Calculated properties

We ran r2SCAN on Cu$_2$MoTi (No. 44) and found that its ΔH$_f$ is 0.18 eV per atom.
We ran optB88-vdW on MgO$_3$Si (No. 12) (+2.4% (001) biaxial strain) and found that its calculated minimum direct band gap is 4.253 eV. In experiments on unstrained MgO3Si (enstatite, Pbca), the band gap is 8.8 eV (300 K, normal-incidence specular reflectance).
When NOSb (No. 145) is calculated with MS1, the ΔH$_f$ is -0.04 eV per atom.
When Mo$_3$Nb (No. 123) is calculated with LDA, the V/N is 15.4 Å³ per atom.
When anatase O$_2$Ti (No. 141) ([001], [100] shear strain component = +4.5%) is calculated with PBEsol (remark: doubtful: the differences between the cells may be largely numerical noise or rounding), the softest optical mode frequency at q = 0 (negative if unstable) is 133.7 1/cm.
We ran PBEsol on Ca4P2IBr (P2/m) (remark: doubtful) and found that its m$_e$* is 0.44 m₀.
When CdMgSe$_4$Zn$_2$ (No. 111) is calculated with PBEsol, the stiffness matrix element C13 is 48.44 GPa, the stiffness matrix element C33 is 77.19 GPa, the stiffness matrix element C44 is 27.56 GPa, the isotropic Poisson ratio (VRH) is 0.339, the longitudinal wave speed c$_L$ in a polycrystal is 4.127 km s⁻¹ and the v$_t$ (polycrystal) is 2.036 km s⁻¹.
When AgCdO$_3$SV (No. 1) is calculated with r2SCAN, the θ$_D$^el is 181.5 K.
When PdSiTa (No. 189) is calculated with PBEsol+DMFT, the largest long-lived d-shell local moment in the paramagnetic state is 0.026 μB, the maximum equal-time d-shell moment is 0.808 μB and the quasiparticle mass renormalisation is 1.009.
We ran PBEsol on AsPRu$_4$Si$_2$Sr$_2$ (No. 38) (remark: doubtful: it relaxed to a cell whose proportions differ from the given one's by over 8%) and found that its ΔH$_f$ is -0.77 eV per atom.
When Ga$_2$Li$_2$Se$_3$Te (No. 5) (+2% (010) biaxial strain, out-of-plane dimension fixed) is calculated with mBEEF, the calculated minimum direct band gap is 2.473 eV.
When Ag$_2$CaIn (No. 225) is calculated with r2SCAN, the DOS within ~0.2 eV of E$_F$ is 0.414 states/eV per atom and the mean Fermi speed is 8.418 10⁵ m/s.
We ran PBEsol+D3(BJ) on SrBi2S4 (Cmcm) and found that its calculated E$_{gap}$ is 0.92 eV.
We ran SCAN on MgYZn2 (Fm-3m) and found that its ΔH$_f$ is -0.42 eV per atom.
When AgLa$_3$ (No. 123) (in the La$_3$Cu lattice) is calculated with r2SCAN, the DOS within ~0.2 eV of E$_F$ is 1.218 states/eV per atom, the mean Fermi speed is 3.620 10⁵ m/s, the Drude plasma energy ħω_p averaged over directions is 4.677 eV, the intraband plasma energy for polarisation parallel to the basal plane is 4.899 eV, the unscreened plasma frequency along c is 4.199 eV and the directionally averaged resistivity–mean free path product is 11.17 10⁻¹⁶ Ω m².
We ran LDA on SSe$_3$Sn$_3$Te$_2$ (No. 156) (in the Pt$_3$SSe$_3$Te$_2$ lattice) (remark: doubtful: it relaxed to a cell whose proportions differ from the given one's by over 8%) and found that its DOS within ~0.2 eV of E$_F$ is 0.340 states/eV per atom.